{"compound": "the gas-phase reaction HfCp2Cl2 → HfCp2Cl + Cl", "method": "ωB97M(2)//PBE0-D3(BJ)", "remark": "not checked against measurements", "bond dissociation enthalpy at 298 K [kJ/mol]": 452.1}